Simulation summary

wurtzite GaN, Fe-for-Ga substitution complexed with H at an interstitial site, charge 0, Cs symmetry, local vibrational mode: the 2nd highest of 4, a bend or wag of H across its bond to N
functional: HSE06 at r2SCAN's lattice
ν$_{harm}$: 868 cm⁻¹

the gas-phase dissociation BBr3(PMe3) → BBr2(PMe3) + Br
functional: ωB97M-V//ωB97X-D3(BJ)
remark: not checked against measurements
bond cleavage energy at 0 K: 3.91 eV

h-BN-like ZnO with 33.3% Mg substitution on the cation sublattice, layers constrained to be planar, film constrained in plane to the (0001) net of the wurtzite phase, equibiaxial strain 0%, alloy modeled by one Zn$_{32}$Mg$_{16}$O$_{48}$ SQS
functional: r2SCAN
remark: not checked against measurements
relative energy with respect to the wurtzite film: 204.1 meV per formula unit

HfO$_2$:Ti (Pca2₁, Ti on 6.25% of cation sites), film orientation (111), biaxial strain -3%, one Hf$_{30}$Ti$_2$O$_{64}$ SQS, switching path: uniform, via Pbcm, oxygen through the cation planes
functional: r2SCAN+rVV10
remark: this method missed its lab check; real films switch at far lower fields
intrinsic coercive field from the maximum slope of the switching path, forward: 16.1 MV/cm
intrinsic switching field from the maximum slope of the energy path, backward: 15.0 MV/cm

Mn at the (221)[1$\bar{1}$0] Σ9 STGB of fcc Cu, substitutional at Cu site, 2.61 solute atoms/nm²
functional: r2SCAN + Landauer transport
remark: this method missed its lab check on pure metals' clean boundaries; the functionals differ widely on the added resistance; what a magnetic solute adds depends strongly on the functional; may not be converged
spin-resolved specific resistance (spin up): 0.481 fΩ m²
spin-down areal resistance: 0.642 fΩ m²

vacancy-compensated Be-doped Pca2₁ ZrO$_2$, Be on 3.12% of cation sites and vacancies on 1.56% of O sites, relaxed lattice parameters and positions (zero stress), one Zr$_{31}$BeO$_{63}$ SQS, no configurational averaging
functional: HSE06
remark: not checked against measurements; uncertain, as one strain is very soft
B$_H$: 190 GPa
modulus of rigidity (Hill average): 91 GPa

non-crystalline In–Ga–Zn oxide with [In]:[Ga]:[Zn] = 3:1:2, O atom (bonded to 3 In at 2.07 to 2.14 Å), undefected host, quenched structure no. 4
functional: HSE06 on r2SCAN geometries
remark: such values missed their lab check; a learned potential made the glass
¹⁷O C_Q: 2.85 MHz

AuAl in the amorphous state, melt-quench model, fixed atomic positions
functional: PBEsol + Kubo-Greenwood
remark: the same calculation in r2SCAN missed its lab check on glasses; a learned potential made the glass
resistivity at 0 K: 85.8 uOhm cm

Mo(N(CH3)2)4 adsorbed on Mo(110)
functional: optB88-vdW//rev-vdW-DF2
remark: the same calculation in rev-vdW-DF2 missed its lab check; some starts fell apart, so it may be short-lived
ΔE$_{ads}$ (negative for stable adsorption): -3.98 eV
formation energy referenced to solid Mo and gas-phase CH$_4$, NH$_3$ and H$_2$: 4.85 eV

gas-phase dissociative electron attachment e⁻ + InHEt → InH + C2H5⁻
functional: B2GP-PLYP-D3(BJ)//ωB97X-D3(BJ)
remark: not checked against measurements
0 K thermochemical threshold energy: 1.21 eV

a 6-layer stack of MoSe2 in AbA BcB AbA BcB AbA BcB stacking, sites lettered from the bottom, anions in capitals
functional: r2SCAN+rVV10
remark: not checked against measurements
interlayer binding energy per interface: 21.77 meV/Å^2

low-density a-InGaZnO$_4$ model with ρ = 5.24 g·cm⁻³, O atom (bonded to 3 In and 1 Zn; 3.48 Å from the defect) at interstitial H (charge +1; as a hydroxyl; nearest metals Ga at 2.3 Å, Zn at 2.6 Å, In at 2.6 Å, Zn at 3.1 Å and Zn at 3.4 Å)
functional: HSE06 on r2SCAN geometries
remark: such values missed their lab check; a learned potential made the glass
¹⁷O C_Q: -1.89 MHz

gas-phase reaction Si(nBu)(OMe)3 → Si(OMe)3 + nBu
functional: CCSD(T)//PBE0-D3(BJ)
bond dissociation enthalpy (BDE) at 298 K: 393.3 kJ/mol

amorphous Al2O3 with 7.2 OH per nm², carrying the product of Mo(cht)(CO)3 → Mo(cht)(CO)2* + CO, reaction Mo(cht)(CO)2* + H2 → Mo(cht)(CO)2(H2) (which leaves the surface), slab cell with a surface area of 1.11 nm²
functional: rev-vdW-DF2//r2SCAN+rVV10
remark: not checked against measurements; one patch of a glass that a learned potential made; the slab has a lower form
activation energy E$_a$ referenced to the adsorbed state: 0.83 eV
E$_{TS}$ relative to the separated reactants: 0.70 eV
reaction energy from the separated reactants to the adsorbed products: 0.33 eV
ΔE, separated reactants → separated products: 1.26 eV
energy of desorption of the volatile product: 0.93 eV

α-In$_2$Se$_3$ vdW bilayer stacked AcBbA BcCaB with fourfold coordination in the two inner cation planes, under +1% biaxial strain, stacking listed bottom to top, anions in uppercase
functional: optB86b-vdW
remark: not checked against measurements; a layer's own planes slip at some shifts, so it may keep its form only by symmetry; sensitive to the choice of valence shells
interlayer distance between facing atomic planes: 3.003 Å

amorphous In-Ga-Zn oxide (In:Ga:Zn = 1:2:1), O atom (neighbours Zn at 1.93 Å (which has 4 O), In at 2.04 Å (5 O), In at 2.20 Å (6 O)), defect-free, quenched sample 1
functional: r2SCAN ΔSCF
remark: not checked against measurements; a learned potential made the glass
O 1s BE shift vs. mean O BE of the defect-free film: -0.52 eV

gaseous SnHEt2, name: diethylhydridotin
functional: PBE0-D3(BJ)//ωB97X-D3(BJ)
remark: not checked against measurements
VIE: 7.27 eV
ionization energy (adiabatic): 6.48 eV
vertical first electron affinity: 0.96 eV
AEA: 1.57 eV
anion vertical electron detachment energy (VEDE): 1.94 eV

CH$_2$CHCCH* + O* -> CHCHCCH* + OH* on Ru (10$\bar{1}$5)
functional: harmonic transition-state theory on r2SCAN+rVV10//rev-vdW-DF2
remark: the same calculation in rev-vdW-DF2 missed its lab check on barriers
log10 k$_{fwd}$ (s⁻¹ per site, unit coverages) at 200 °C: -2.5
log10 k$_{fwd}$ (s⁻¹ per site, unit coverages) at 300 °C: 0.1
log10 k$_{fwd}$ (s⁻¹ per site, unit coverages) at 400 °C: 2.0
300 °C reverse rate constant per site at unit coverages, log10(k/s⁻¹): 0.9

W [#229], self-supporting film (orientation (100), thickness 0.48 nm), 3-layer slab
functional: RPBE on rescaled r2SCAN geometries
remark: functionals differ widely on its moments
electronic density of states at the Fermi energy, N(E$_F$): 1.41 states/(eV atom)

amorphous Si3N4 with 4.3 NH2 and 4.3 NH per nm², reaction [C5H7O2]* + HfCp(OMe)3 → OMe* + [C5H7O2]Hf(C5H5)(OMe)2 (HfCp(OMe)3 = (cyclopentadienyl)trimethoxohafnium) at a full inhibitor layer of acetylacetone (enol) (bound by Hacac + NH2* → C5H7O2* + NH3; 3.4 per nm²), 1.16 nm² cell, gas at 10 Pa
functional: transition-state theory on optB88-vdW//r2SCAN+rVV10
remark: not checked against measurements; from a constrained structure, not a true saddle; its edge-sharing tetrahedra may be unusually reactive; one patch of a glass that a learned potential made; the final products' energy is unknown; the slab has a lower form; with estimated vibrations
log10 of the site-normalised net rate (s⁻¹) at 150 °C, parallel reactions not considered: -45.9
log10 of the site-normalised net rate (s⁻¹) at 250 °C, parallel reactions not considered: -38.2
log10 of the site-normalised net rate (s⁻¹) at 350 °C, parallel reactions not considered: -32.9

amorphous SiO$_2$ with 4.1×10¹⁴ OH/cm², reaction O-H* + HfCl4 → O-HfCl3* + HCl at a full inhibitor layer of dichlorodimethylsilane (bound by SiMe2Cl2 + H* → SiC2H6Cl* + HCl; 2.8 per nm²), less one molecule per cell,, at a gas pressure of 10 Pa, in a 1.45 nm² simulation cell
functional: transition-state theory on r2SCAN+rVV10
remark: not checked against measurements; one patch of a glass that a learned potential made; the slab has a lower form; with estimated vibrations
Arrhenius activation energy E$_a$ with the adsorbed state as initial state, T = 250 °C: 0.71 eV
lg(A/s⁻¹) for the forward reaction of the adsorbed reactant, T = 250 °C: 13.1
log10 k$_{fwd}$ (k$_{fwd}$ in s⁻¹, adsorbed reactant) at 250 °C: 6.3
decadic logarithm of the reverse reaction rate constant, k in s⁻¹, at 250 °C: 12.0
decadic logarithm of the reaction probability per incident molecule at 250 °C: -2.6

single gas-phase pair of neutral P and Pd atoms, lowest-energy electronic solution found
functional: scalar-relativistic r2SCAN
energy of the next electron configuration found above the lowest at 1.8 Å separation: 0.07 eV
energy of the next electron configuration found above the lowest at 2 Å separation: 0.21 eV

(001)-oriented polar orthorhombic Hf$_{0.5}$Zr$_{0.5}$O$_2$ (space group Pca2_1) between short-circuited titanium-terminated TiN(111) electrodes, 8 cation layers thick, ordered alloy, rock-salt TiN strained to match the film, abrupt interfaces, single domain, polarization referenced to cubic fluorite, 1/2 extra O per outermost cation at the top interface, polarization pointing toward that interface
functional: PBEsol on r2SCAN+rVV10 geometries
remark: not checked against measurements
out-of-plane internal field E$_{int}$ in the film (positive if parallel to the polarization): -2.0 MV/cm

gas-phase reaction WF6 + cyclo[CH2SiH2CH2SiH2] → W(CH2SiH2CH2SiH2F)F5, second reactant: a molecular model of a carbosilane ring of two Si; surface modeled: a low-k organosilicate
functional: ωB97M-V//ωB97X-D3(BJ)
remark: not checked against measurements
activation enthalpy ΔH‡ at 298 K for the singlet pathway from isolated reactants: 143.5 kJ/mol

gaseous As(CF3), name: (trifluoromethyl)arsenic
functional: ωB97M-V//ωB97X-D3(BJ)
As 4p contribution to the orbital occupied by the extra electron at the optimized anion geometry: 93 %
root-mean-square radius of the excess electron's orbital at the optimized anion geometry: 1.8 Å

clean Ge(001)-2x1, reaction P (second layer) + Ge (top layer) → P (top layer) + Ge (second layer) (direct exchange between the top two layers; the two bonded atoms swap places directly, with no adatom or vacancy to help), lateral cell area of 2.56 nm²
functional: r2SCAN+rVV10
ΔZPE of reaction: 0.01 eV

gaseous SiClBrI⁺, singlet, cation of: bromochloroiodosilyl radical
functional: ωB97X-D3(BJ)
Hirshfeld charge on Si: 0.47 e
Hirshfeld charge on Cl: 0.09 e
Hirshfeld charge on Br: 0.16 e
Hirshfeld charge on I: 0.28 e

the reaction Al(N(CH3)2)Cl2* → AlCl2* + N(CH3)2* on Al-terminated γ-TiAl(110)
functional: rev-vdW-DF2
remark: this method puts whole depositions too far uphill
Δ$_r$E for separately adsorbed species: 0.39 eV

dipolar dissociation (DD) channel e + WH$_2$F → F⁻ + [WH$_2$]⁺ + e (gas phase, rearranged cation)
functional: B2GP-PLYP-D3(BJ)//ωB97X-D3(BJ)
remark: not checked against measurements
0 K thermochemical threshold energy: 10.77 eV

gas-phase reaction HfI4 + Si(OH)(CH3)(OSiH3)2 → Hf(OSi(CH3)(OSiH3)2)I3 + HI, second reactant: a molecular model of a silanol beside a methyl; surface modeled: a low-k organosilicate
functional: ωB97X-D3(BJ)
first reactant's reacting Hf–I bond length: 2.64 Å
MBO(Hf–I) for the reacting bond in the first reactant: 1.26
atomic charge of Hf in the first reactant from Hirshfeld population analysis: 0.39 e
length of the hydrogen–oxygen bond that reacts in the second reactant: 0.96 Å
Mayer bond index for the H-O bond that reacts in the second reactant: 0.93

non-crystalline In–Ga–Zn oxide with [In]:[Ga]:[Zn] = 3:2:1, O atom (bonded to 1 In and 2 Ga; 2.78 Å from the defect) at interstitial H (charge -1; as H on metal; nearest metals Ga at 1.6 Å, In at 2.5 Å, In at 2.7 Å, Ga at 3.2 Å and Ga at 3.3 Å)
functional: r2SCAN
remark: such values missed their lab check; a learned potential made the glass; usually not the lowest form at this charge; includes a lasting rearrangement of the glass
¹⁷O C_Q: 5.02 MHz
quadrupolar asymmetry parameter η$_Q$: 0.37

Rh [#225], one-dimensional strain normal to (111), laterally clamped
functional: r2SCAN
remark: run without spin, though a magnetic state lies lower at the highest stress
d(Rh–Rh) (most elongated Rh–Rh bond, tensile strain ε = 0%): 2.687 Å
d(Rh–Rh) (most elongated Rh–Rh bond, tensile strain ε = 1.2%): 2.709 Å
d(Rh–Rh) (most elongated Rh–Rh bond, tensile strain ε = 3%): 2.741 Å
d(Rh–Rh) (most elongated Rh–Rh bond, tensile strain ε = 6%): 2.796 Å
d(Rh–Rh) (most elongated Rh–Rh bond, tensile strain ε = 9%): 2.851 Å